Computed values

MACE-MPA-0 (machine-learned potential) gives MgSc2Mn (P4/mmm) (remark: without LO-TO splitting) a highest-frequency Γ mode without LO–TO splitting of 197 cm-1.
r²SCAN predicts that the In4GaAs2Sb3(100) surface (#119) (slab thickness = 8.9 Å) has an electron affinity (EA) of 4.04 eV.
sX-LDA predicts that CdCN2 (cadmium cyanamide) (#166) has a theoretical band gap of 3.07 eV.
r²SCAN gives the Ca2WO5(001) surface (#5) (slab thickness = 5.4 Å) a surface energy per unit area of 0.70 J m⁻².
r2SCAN+rVV10 predicts that TiRuFeGe (F-43m) has a theoretical band gap of 0.41 eV.
WC gives a film, in (001) orientation, of Fe4Co3 (~10 Å thick ({100} of the parent cubic lattice), outermost Fe replaced by Mn) a magnetization M of 2.62 μ_B/atom.
r²SCAN predicts that the Rh_{Cu} defect in chalcopyrite copper gallium diselenide (#122) (1/8 substitution) has a cell parameter a of 5.641 angstrom, a length of lattice vector c of 11.06 angstrom, an average nearest-neighbor distance at the 4-coordinate dopant site of 2.457 angstrom and a relative change in volume per atom of 0.807 %.
r2SCAN+D3(BJ) predicts that a neutral Bi-on-Te antisite in Sr3Bi2S4Te2 (R-3m) (33-atom cell) (remark: doubtful: the moment doesn't fit the electron count, so bands are partly filled on this k-mesh) has a total magnetic moment per cell of 0.556 μ_B and a maximum local spin moment of 0.111 μ_B.
BLYP predicts that V3Mn (#225) (remark: doubtful: it includes the strain energy of another functional's geometry) has a formation enthalpy of -0.12 eV/atom.
r²SCAN gives the Pd5Ni(110) surface (#123) (slab thickness = 5.8 Å) a surface energy per unit area of 1.80 J m⁻².
Measurements on K2Cu2GeS4 (monoclinic) find a band gap of 2.3 eV (single crystal). revTPSS predicts that K2Cu2GeS4 (P2/c) has a theoretical largest energy gap near the Fermi level of 1.522 eV and a theoretical gap between the highest occupied and lowest unoccupied levels of 1.522 eV.
r²SCAN predicts that the Nb_{Ta} defect in C15 Laves phase TaV2 (1/8 substitution) has a ΔE_sub of 0.20 eV.
HSE06 gives the (111) surface of Ni6In2N (Fm-3m) (4.3 Å film) a work function of 4.71 eV.
TM predicts that La4Pt2Pd6Al7Ni (#38) (intermediate pair) (remark: doubtful: it includes the strain energy of another functional's geometry) has a defect–defect interaction energy (negative if attractive) of -0.060 eV.
PBEsol predicts that Rh3In (#139) has a density of states N(E) averaged over approximately EF ± 0.2 eV of 1.045 states/eV per atom and an average vF of 1.921 10⁵ m/s.
LDA predicts that the Pt_{i}^0 defect in TiPt3Si6 (#156) (30-atom host supercell, chemical potentials taken from the elemental phases) (remark: doubtful: it includes the strain energy of another functional's geometry) has a formation energy E_f of -0.73 eV.